Simulation summary

Mg<sub>3</sub>O<sub>5</sub>Zn<sub>2</sub> (space group I4/mmm, tetragonal), at 10 GPa; PBE; cell volume per atom: 9.3 Å³/atom
Na2OsCl3Br3 (space group Fmm2); MACE-MPA-0 (machine-learned potential) (remark: without LO-TO splitting); highest Γ-point phonon frequency: 297 cm^-1